First-principles data

When a neutral Ga vacancy (site 5 of 5) in Y2PdGa7 (space group P4mm) (30-atom cell) is calculated with hybrid DFT (HSE06), the density of states within about 0.4 eV of the Fermi level is 0.244 states/eV per atom.

When Fe₃Pt₄PdNi₄ (space group Pm) is calculated with HSE12s (remark: doubtful: the cells may be in different spin or electronic states, so their differences needn't come from the stated change), the density of states within about 0.4 eV of the Fermi level is 0.273 states/eV per atom, the spin polarisation near the Fermi level is -31.73 % and the largest spin moment on one atom is 3.815 μB.

We ran hybrid DFT (HSE06) on a neutral fluorine-site vacancy (VF) in Fr₂KAgF₆ (space group Fm3̄m) (30-atom supercell) (remark: doubtful: the cells may differ in a second way, such as a distortion that only some of them made, so their differences needn't come from the stated change) and found that its density of states within about 0.4 eV of the Fermi level is 0.279 states/eV per atom.

We ran DFT (r2SCAN) on TiRu₄Ge₃ (space group Pmmm) and found that its density of states within about 0.4 eV of the Fermi level is 0.196 states/eV per atom, its shear modulus (Hill average) is 88.66 GPa, its Young's modulus (Hill average) is 236.6 GPa, its Poisson's ratio (Hill average) is 0.334, its longitudinal speed of sound in a polycrystal is 5.942 km/s and its transverse speed of sound in a polycrystal is 2.964 km/s.